Computed values

Q: What does PBEsol on r2SCAN geometries give for Sb incorporated on the N sublattice in tetragonal AlTiN₂ (I4₁/amd) (an ordered alloy) (remark: not checked against measurements)?
A: The Sb impurity formation energy, referenced to bulk Sb and N₂ is 12.16 eV.

Q: What does optB86b-vdW on r2SCAN geometries give for Ti on Nb's site in Nb4N3 (I4/mmm) (the lowest of the inequivalent sites, rich limits set by the pure elements or spontaneous vacancies, ignoring other compounds) (remark: not checked against measurements)?
A: The defect formation energy of dissolved Ti, Nb-rich chemical potentials, bulk Ti reference is -1.18 eV and the defect formation energy of dissolved Ti, N-rich chemical potentials, bulk Ti reference is -3.19 eV.

Q: What does r2SCAN+rVV10 on r2SCAN geometries give for Ir interstitial in a-LaAlO₃ (charge +1, Fermi level at mid-gap, mean over cells' lowest sites) (remark: not checked against measurements; a learned potential made the glass)?
A: The insertion energy relative to bulk Ir is 2.75 eV and the solution energy relative to a free Ir atom is -4.82 eV.

Task: estimate the PBEsol on r2SCAN geometries result for Ag incorporated on the N sublattice in hexagonal VN (vanadium(III) nitride) (P6̄m2) (remark: not checked against measurements).
Answer: Ag impurity formation energy, referenced to bulk Ag and N₂ 12.06 eV